compound; space group; experiment; method; result
YAgMo2O8; P-1; -; r2SCAN meta-GGA; "45 component of the elastic stiffness tensor in Voigt notation -10.8 GPa; 46 component of the elastic stiffness tensor in Voigt notation 10.5 GPa; 56 component of the elastic stiffness tensor in Voigt notation 1.9 GPa"
Tl2Y2Te3Se; P3m1; -; r2SCAN+rVV10; "energy above the hull (EAH) 15 meV atom⁻¹; E_coh per atom 4.27 eV per atom; mass per unit volume 6.66 g cm⁻³; formation energy with SOC -1.280 eV per atom"
tetragonal SnLa5Se4; I4/m; -; r2SCAN+rVV10; "average Bader volume of La 23.9 Å³; average Bader volume of Sn 41.7 Å³; average Bader volume of Se 33.8 Å³"
C11H11CdNO5; P-1; -; r2SCAN+rVV10; "24 component of the elastic stiffness tensor in Voigt notation -3.1 GPa; 25 component of the elastic stiffness tensor in Voigt notation -11.3 GPa; 26 component of the elastic stiffness tensor in Voigt notation 0.4 GPa; 34 component of the elastic stiffness tensor in Voigt notation 1.8 GPa; 35 component of the elastic stiffness tensor in Voigt notation -26.1 GPa; 36 component of the elastic stiffness tensor in Voigt notation -0.8 GPa"
monoclinic Lu2O3; C2/m; "Lu2O3 (Ia-3): Young's modulus 178 GPa (ceramic), Poisson's ratio 0.287 (293 K), bulk modulus 139 GPa (293 K); Lu2O3 (Mn2O3 type, Ia-3): shear modulus 69.31 GPa (polycrystal, 293 K, 96% dense, resonance), density 9.423 g/cm³ (293 K, X-ray)"; r2SCAN meta-GGA; "elastic shear modulus 77.4 GPa; Young's modulus E 202 GPa; Poisson's coefficient ν 0.30; mass per unit volume 10.3 g cm⁻³; bulk modulus −V(∂P/∂V) 169 GPa; A_U 0.81"
orthorhombic Al3Cu2NiZr2Y; Amm2; -; r2SCAN meta-GGA; DOS(E_F) 0.63 per eV per atom
tetragonal Ga4Ir5Ti; P4/mmm; -; r2SCAN meta-GGA; magnitude of the Ir spin magnetic moment with spin-orbit coupling 0.09 μB
orthorhombic MnV15; Cmmm; -; r2SCAN meta-GGA; calculated E_g 0.00 eV